Simulation summary

5-fold site on the GaF3(01-12) surface, ligand transfer F* + NbCl5 → Cl* + NbFCl4, which hands Cl to a top Ga atom (originally bonded to 5 F), 2.01 nm² surface cell by rev-vdW-DF2//r2SCAN+rVV10 (remark: not checked against measurements) => energy of the most strongly bound state found relative to the separated reactants -1.95 eV
β-PbF2(111), ligand transfer F* + SiHCl(CH3)2 → Cl* + SiHF(CH3)2, which hands Cl to a top Pb atom (originally bonded to 7 F), 1.35 nm² cell by ωB97M-V//r2SCAN+rVV10 (remark: not checked against measurements) => energy of the most strongly bound state found relative to the separated reactants -1.44 eV
6-coordinate surface site on α-AlF3(01-12), ligand transfer F* + SiHCl(CH3)2 → Cl* + SiHF(CH3)2, which hands Cl to a top Al atom (originally bonded to 6 F), 1.92 nm² surface cell by r2SCAN+rVV10 (remark: not checked against measurements) => energy of the most strongly bound state found relative to the separated reactants -1.71 eV, reaction energy from the most strongly bound state found to the separated products 1.67 eV
LaF3(0001), ligand transfer F* + BCl3 → Cl* + BFCl2, which hands Cl to a top La atom (originally bonded to 9 F), 1.33 nm² cell by HSE06-D3(BJ)//r2SCAN+rVV10 (remark: not checked against measurements) => energy of the most strongly bound state found relative to the separated reactants -2.23 eV, reaction energy from the most strongly bound state found to the separated products 1.39 eV
F-terminated m-HfO2(-111) (18.3 F nm⁻²), ligand transfer F* + AlCl(CH3)2 → Cl* + AlF(CH3)2, which hands Cl to a top Hf atom (originally bonded to 5 F and 3 O), 1.31 nm² surface cell by RPBE//r2SCAN+rVV10 (remark: not checked against measurements; the starting site has a lower form; the surface is metastable, as it has a lower form) => energy of the most strongly bound state found relative to the separated reactants -0.13 eV
5-fold site on the ScF3(100) surface, ligand transfer F* + SiCl3(CH3) → Cl* + SiFCl2(CH3), which hands Cl to a top Sc atom (originally bonded to 5 F), 1.62 nm² surface cell by ωB97M-V//r2SCAN+rVV10 (remark: not checked against measurements) => energy of the most strongly bound state found relative to the separated reactants -1.48 eV, reaction energy from the most strongly bound state found to the separated products 0.96 eV